Simulation summary

a rearranged form of amorphous Al2O3 with OH, after adsorbing 1.8 HF per nm², 1.11 nm² cell | r²SCAN+rVV10 (remark: a rebuilt layer, which a real surface needn't reach; from a provisional projection; one patch of a glass that a learned potential made) | average ICOHP of the H-O bonds for added H coordinated to 1 O: -9.27 eV | mean ICOBI per H–O bond, added H with 1 O neighbors: 0.78
fluorinated monoclinic ZrO<sub>2</sub>(-111) (restructured, F-bearing) after a surface uptake of 0.8 HF nm⁻², 1.33 nm^2 surface supercell | r²SCAN+rVV10 (remark: a rebuilt layer, which a real surface needn't reach; from a provisional projection) | average ICOHP of the H-O bonds for added H coordinated to 1 O: -9.49 eV | mean ICOBI per H–O bond, added H with 1 O neighbors: 0.72
α-SiO<sub>2</sub>(0001) (quartz, bare siloxane termination + 2.8 adsorbed HF per nm²), 1.44 nm^2 surface supercell | r²SCAN+rVV10 (remark: a rebuilt layer, which a real surface needn't reach; from a provisional projection) | average ICOHP of the H-O bonds for added H coordinated to 1 O: -9.61 eV | mean ICOBI per H–O bond, added H with 1 O neighbors: 0.74
HCl-dosed m-HfO<sub>2</sub>(-111), initially clean, at an uptake of 6.9 HCl nm⁻², 1.31 nm^2 surface supercell | r²SCAN+rVV10 (remark: a rebuilt layer, which a real surface needn't reach; from a provisional projection) | average ICOHP of the H-O bonds for added H coordinated to 1 O: -8.65 eV | mean ICOBI per H–O bond, added H with 1 O neighbors: 0.68